Ge substituting for Si in K2SiP2 [Ibam] (1 in 6) was studied in r2SCAN, where its energy of substitution equals 0.62 eV.
The (10-10) surface of VMoF6 [R-3] (4.5 Å film) was studied in PBEsol, where its magnetic moment per atom equals 0.62 μB/atom.
tetragonal SnMoW [I4/mmm, no. 139] was studied in r2SCAN, where its electronic DOS in a window of about ±0.4 eV centered on the Fermi energy equals 0.350 states/eV per atom.
trigonal SnW2NbS8 [P3m1, no. 156] was studied in r2SCAN+rVV10, where its unit cell dimension a equals 3.311 angstrom and its unit-cell parameter c equals 24.64 angstrom.
monoclinic Cd3Se2Te(010) [Cc, no. 9] (11.4 Å film) was studied in r2SCAN, where its calculated E_g equals 1.55 eV.
Within PET-OMat-S (machine-learned potential), the (001) surface of Cs4RuO4 [I4/m] (8.8 Å film) (remark: not the ground state) is found to have a surface formation energy of 0.17 J/m^2.
Within HSE06, B replacing C (site 6 of 6) in monoclinic GeSiC3 [Cm, no. 8] (1 in 18) is found to have an electronic DOS in a window of about ±0.4 eV centered on the Fermi energy of 0.057 states/eV per atom.
Within mBEEF, Pt replacing Au (site 1 of 3) in orthorhombic In3Au4MgSr2 [C222, no. 21] (1 in 12) (remark: doubtful: it includes the strain energy of another functional's geometry) is found to have an energy of substitution of -0.17 eV.
Within HSE06, hexagonal Ta5Si3N [P63/mcm, no. 193] is found to have an electronic DOS in a window of about ±0.4 eV centered on the Fermi energy of 0.283 states/eV per atom.
tetragonal Ga4PdSc5 [P4/mmm, no. 123] was studied in PBEsol, where its cell volume per atom equals 18.0 Å3/atom.
A neutral Ge-on-In antisite defect (site 6 of 6) in monoclinic In6ZnGeN8 [Pm, no. 6] (32-atom cell, from the pure elements) was studied in PET-OMat-S+D3(BJ) (machine-learned potential), where its defect formation enthalpy ΔH_f equals -0.37 eV.
A neutral H interstitial defect in tetragonal Zn2CdSSe2 [I-4m2, no. 119] (30-atom cell) was studied in r2SCAN, where its largest host-atom relaxation distance equals 0.543 angstrom.